DFT results

Pd2AgSn2 [P-3m1] | HISS+SOC | D(E) averaged from about 0.2 eV below to about 0.2 eV above EF 0.235 states/eV per atom
BaZrO3 [I4/mcm], +1.5% biaxial strain in the (001) plane | r2SCAN meta-GGA (remark: doubtful) | frequency of the lowest Γ-point optical mode (negative values denote imaginary frequencies) -25.20 1/cm | mean high-frequency relative permittivity 4.482 | mean long-wavelength refractive index 2.117 | birefringence (ne − no) 0.007; vs lab value: unstrained BaZrO3 (Pm-3m): electronic permittivity = 4